DFT results

* galena (PbS), scandium substituting for lead, growth conditions chosen to minimise the dopant's formation energy, chemical potentials of -3.59 eV (Sc) and 0 eV (Pb) referenced to the elements: r2SCAN+rVV10 with HSE06 band edges + a hydrogenic model with r2SCAN's band mass (remark: not checked against measurements) defect formation energy at the valence band maximum (q = 0) 0.48 eV
* HfO₂ (#29), magnesium substituting for hafnium next to silicon substituting for hafnium, charge -3, spin 1/2, about C1 symmetry, nucleus: Si with 3 O at 1.67 to 1.70 Å, part of the defect and with the most spin: PBEsol on HSE06 geometries (remark: the electron may be partly the host's own) local spin population from Voronoi analysis 0.562 electrons
* GaN(10-10), with one NH2 on each top Ga and one H on each top N, etch step *Ga + *NH2 + HF(g) + HF(g) → *Ga-F + HF(g) + NH3(g) (HF turning NH2 into NH3, with a second HF as the proton's relay), 0.99 nm² cell: r2SCAN+rVV10 (remark: the saddle covers only a later part of the step; the saddle covers only part of the step; charges from the smooth valence density) Bader charge QB (reacting Ga, TS) 1.75 e, Bader charge QB (reacting N, TS) -1.29 e
* 5-atom Pd cluster on TiN(111) terminated by a complete F layer at the positions of the next N layer, lowest-energy isomer identified, without surface reaction: RPBE (remark: the same calculation in r2SCAN+rVV10 missed its lab check; rests on an intact structure that is metastable against reacting with the surface; this method wrongly makes the bulk metal magnetic; an idealized termination) E_form per atom (vs. bulk metal) 1.58 eV